Calculated properties

1. Ti2CSn MAX phase in P63/mmc: GGA-PBEsol room-temperature resistivity 13.4 micro-ohm cm